compound  symmetry  case  functional  remark  result
potassium iron telluride KFeTe$_{2}$  No. 15  Co at the Fe position, +3% biaxial strain in the (010) plane, 1/8 doping  GGA-PBE  -  a-axis length 8.035 angstrom; cell length b 12.33 angstrom; cell length c 6.110 angstrom; mean dopant–neighbour distance over the 4 closest atoms 2.520 angstrom; atomic volume change ΔΩ/Ω$_{0}$ -0.953 %
MnP-type platinum silicide  -  (100) slab, slab thickness = 11.2 Å  GGA-PBEsol  -  mean nearest-neighbour distance 2.397 angstrom; distance between the top and bottom atomic planes of the slab 10.15 angstrom; closest atom–atom distance 2.351 angstrom
thallium indium disulfide-II  No. 166  (11$\bar{2}$0) slab, slab thickness = 7.7 Å  GGA-PBEsol  -  CBM depth below vacuum 4.58 eV
chalcopyrite CuGaTe2  I-42d  (110) surface, 8.5 Å film  WC  -  CBM depth below vacuum 3.75 eV
ordered Sn$_{0.5}$Ge$_{0.5}$  No. 216  (110) slab, H-terminated 8.7 Å slab  GGA-PBEsol  -  calculated lowest direct bandgap 0.797 eV
zinc-blende indium bismuthide  -  (110) slab, slab thickness = 4.8 Å  GGA-PBE  doubtful: it includes the strain energy of another functional's geometry  surface energy 0.20 J/m2
Ca-La-Cd compound CaLaCd$_{2}$  No. 225  -  r²SCAN  -  density of states within about 0.2 eV of the Fermi energy 0.628 states/eV per atom; mean Fermi velocity ⟨v$_{F}$⟩ 5.110 10⁵ m/s
L11 CuNi  -  (11$\bar{2}$0) slab, slab thickness = 4.9 Å  GGA-PBEsol  -  total magnetic moment per atom 0.18 μB per atom